Calculated properties

1. MoO2I2 [C2/c]: rev-vdW-DF2 (remark: has imaginary modes) shortest I-Mo distance 2.724 Å, shortest I-O distance 3.296 Å, shortest Mo-O distance 1.758 Å, shortest O-O distance 2.655 Å